First-principles data

When iron selenide (FeSe) in P6₃/mmc is calculated with r²SCAN, the density of states within about 0.4 eV of the Fermi level is 0.909 states/eV per atom, the spin polarisation near the Fermi level is -42.71 % and the largest spin moment on one atom is 2.550 μB.